{"compound": "RhTaO4", "space_group": "P2/c", "system": "(001) surface, 5.1 Å film", "method": "PBEsol", "IP [eV]": 5.62}